First-principles data

formula & case & method & remark & transition-state energy (relative to the separated reactants) [eV] & activation barrier (from the adsorbed state) [eV] & shift of the transition-state energy by the inhibitor (inhibited less uninhibited surface, each at its best site) [eV] & reaction energy (from the separated reactants to the adsorbed products) [eV] & reaction energy (from the separated reactants to the separated products) [eV] \\
\hline
a-HfO2 (6.7 OH/nm²) & reaction O-H* + HfCpCl3 → O-HfCl3* + CpH (HfCpCl3 = trichloro(cyclopentadienyl)hafnium) at a full inhibitor layer of butanethiol (bound by BuSH + OH* → C4H9S* + H2O; 3.3 per nm²), less one molecule per cell,, 1.19 nm² cell & ωB97M-V//r2SCAN+rVV10 & not checked against measurements; one patch of a glass that a learned potential made & 0.11 & 1.76 & 1.24 & -0.59 & -0.75 \\